DFT results

* Na2GeSe3 (space group P21/c): hybrid DFT (HSE06) formation energy -0.9 eV per atom
* Bi$_{6}$MoO$_{12}$ (space group No. 148): DFT-PBEsol formation energy -1.4 eV per atom
* MgCd$_{2}$Se$_{3}$ (space group No. 5): GAM (remark: doubtful: it includes the strain energy of another functional's geometry) formation energy -0.5 eV per atom
* Ba$_{4}$Ca$_{8}$AlPb$_{3}$ (space group No. 8): r2SCAN+rVV10 (remark: doubtful: it includes the strain energy of another functional's geometry) formation energy -0.4 eV per atom